Computed values

With r2SCAN, for the best-conducting or the mean polarisation, we obtain for Li2PdPt in No. 187 an energy of the lowest plasmon for the best-conducting or the mean polarisation of 9.76 eV.

Calculations on BaSr2Cu6Al3 in P-3m1 (wavelength: 555, thickness: 10) with PBEsol, for the best-conducting or the mean polarisation (remark: above a zero of ε1 at 2.97 eV that is too damped to count) yield an energy of the lowest plasmon for the best-conducting or the mean polarisation of 10.50 eV.

Calculations on LiNiAs in No. 166 with r2SCAN, for the best-conducting or the mean polarisation yield an energy of the lowest plasmon for the best-conducting or the mean polarisation of 16.98 eV.

Calculations on jacutingaite-type HgPd2Se3 with r2SCAN+rVV10, for the best-conducting or the mean polarisation (remark: above a zero of ε1 at 0.25 eV that is too damped to count) yield an energy of the lowest plasmon for the best-conducting or the mean polarisation of 19.57 eV.

Calculations on Li15Cu8Si8 in F-43m with r2SCAN, for the best-conducting or the mean polarisation yield an energy of the lowest plasmon for the best-conducting or the mean polarisation of 2.58 eV.

Calculations on NaIrO3 in No. 63 with r2SCAN, for the best-conducting or the mean polarisation yield an energy of the lowest plasmon for the best-conducting or the mean polarisation of 1.79 eV.

Calculations on Li2ZnGa in F-43m with r2SCAN, for the best-conducting or the mean polarisation yield an energy of the lowest plasmon for the best-conducting or the mean polarisation of 2.29 eV.

With r2SCAN, for the best-conducting or the mean polarisation, we obtain for Na6Li2Hg in P4mm an energy of the lowest plasmon for the best-conducting or the mean polarisation of 6.67 eV.

Calculations on NiBeSi in No. 216 with r2SCAN, for the best-conducting or the mean polarisation (remark: above a zero of ε1 at 3.60 eV that is too damped to count) yield an energy of the lowest plasmon for the best-conducting or the mean polarisation of 18.64 eV.

With PBEsol, for the best-conducting or the mean polarisation, we obtain for Ti2Ag2Al in No. 139 (wavelength: 300, thickness: 10) (remark: above a zero of ε1 at 1.49 eV that is too damped to count) an energy of the lowest plasmon for the best-conducting or the mean polarisation of 12.23 eV.

With r2SCAN, for the best-conducting or the mean polarisation, we obtain for KCu2S2 in No. 58 an energy of the lowest plasmon for the best-conducting or the mean polarisation of 1.75 eV.

Calculations on CaPdAu in No. 62 with r2SCAN, for the best-conducting or the mean polarisation yield an energy of the lowest plasmon for the best-conducting or the mean polarisation of 8.01 eV.